crystal  system  functional  remark  log10 of the barrier-crossing rate constant (k in s⁻¹) at 100 °C  log10 of the barrier-crossing rate constant (k in s⁻¹) at 200 °C  log10 of the barrier-crossing rate constant (k in s⁻¹) at 300 °C  log10 of the barrier-crossing rate constant (k in s⁻¹) at 400 °C
α-cristobalite SiO2(101) with 4.9 single silanols per nm²  reaction O-H* + O-AlMe2* → (O)2AlMe* + CH4 (later ligand exchange; following O-H* + AlMe3 → O-AlMe2* + CH4; the grafted Al is bonded to one O and one OH of the surface), 1.63 nm² cell  transition-state theory on RPBE//r²SCAN+rVV10  r2SCAN+rVV10 missed its lab check on barriers  7.2  8.6  9.4  10.0